{"compound": "bare rutile SnO2(110)", "system": "ordered monolayer of the amine C8H19N (R-NH2 → RNH2*, R = octyl)", "method": "rev-vdW-DF2", "remark": "not checked against measurements; sensitive to the slab's thickness; a small difference, which magnifies errors; at one density or more, not every molecule is bonded to the surface", "reaction energy per added molecule (on going from 3.11 to 4.66 per nm², negative if favourable) [eV]": -0.9}